Task: estimate the MACE-MPA-0 (machine-learned potential) result for CaGe2Te3 [Immm, orthorhombic].
Answer: formation enthalpy -0.56 eV/atom

Q: What does DFT-HSE06 give for HfTiRuNi [P4mm, tetragonal] (remark: doubtful: it includes the strain energy of another functional's geometry)?
A: The formation enthalpy is -0.63 eV/atom.

Task: estimate the PET-OMat-S+D3(BJ) (machine-learned potential) result for Cd5Pb2S6Se [R3m, rhombohedral].
Answer: formation enthalpy -0.56 eV/atom

Q: What does MACE-MPA-0 (machine-learned potential) give for TiCu2Al [P4/mmm, tetragonal]?
A: The formation enthalpy is -0.21 eV/atom.

Task: estimate the TPSS result for Ti5Ru3 [P4/mmm, tetragonal] (remark: doubtful: it includes the strain energy of another functional's geometry).
Answer: formation enthalpy -0.60 eV/atom

Q: What does DFT-PBEsol give for ordered Sr0.5Ca0.5ZnCl4 [I-4, tetragonal]?
A: The formation enthalpy is -1.82 eV/atom.

Task: estimate the PET-MAD-S 1.6 (machine-learned potential) result for ordered AlAs0.8Sb0.2 [Imm2, orthorhombic].
Answer: formation enthalpy -0.53 eV/atom

Q: What does SevenNet-0 (machine-learned potential) give for FePtPd3Ir3 [Pmm2, orthorhombic]?
A: The formation enthalpy is 0.09 eV/atom.

Task: estimate the DFT-r2SCAN result for BaZrP2 [R-3m].
Answer: formation enthalpy -1.36 eV/atom

Q: What does MACE-MPA-0 (machine-learned potential) give for CoNi3Cu4 [Cmm2, orthorhombic]?
A: The formation enthalpy is 0.07 eV/atom.

Q: What does DFT-PBEsol give for D0a TaNi3?
A: The formation enthalpy is -0.38 eV/atom.

Q: What does DFT-r2SCAN give for Zr3NbSb2As2 [P-6m2]?
A: The formation enthalpy is -0.95 eV/atom.

Q: What does DFT-r2SCAN give for Pb4Al6O12Te [I-43m, cubic]?
A: The formation enthalpy is -2.55 eV/atom.

Task: estimate the rev-vdW-DF2 result for ScBN2 [P2_1/m, monoclinic].
Answer: formation enthalpy -0.59 eV/atom

Q: What does DFT-PBEsol give for TiMo3S2Se6 [P3m1, trigonal] (remark: doubtful: it includes the strain energy of another functional's geometry)?
A: The formation enthalpy is -0.83 eV/atom.

Task: estimate the DFT-HSE06 result for Hf2NiRh [P4/mmm, tetragonal] (remark: doubtful: it includes the strain energy of another functional's geometry).
Answer: formation enthalpy -0.70 eV/atom